Computed values

B3AsP2 (space group Cmc21) / r²SCAN / cell volume per atom: 12.3 A^3/atom
cobalt osmium phosphide CoOsP (space group Pnma) / r²SCAN / cell volume per atom: 12.9 A^3/atom
NpN (space group Fm-3m) / r²SCAN / cell volume per atom: 15.3 A^3/atom
CsCuSiS3 (space group C2/m) / r2SCAN+rVV10 / cell volume per atom: 26.8 A^3/atom